Computed values

When Sc impurity at the Σ5 (210)[001] symmetric tilt grain boundary in face-centered cubic Rh (solute replacing Rh at 1.8 Å from the GB plane, coverage of 1 atom per 0.81 nm²) is calculated with r²SCAN (remark: this method missed its lab check), the dopant or impurity segregation energy, bulk Rh substitutional site as zero (negative if trapped) is -0.54 eV.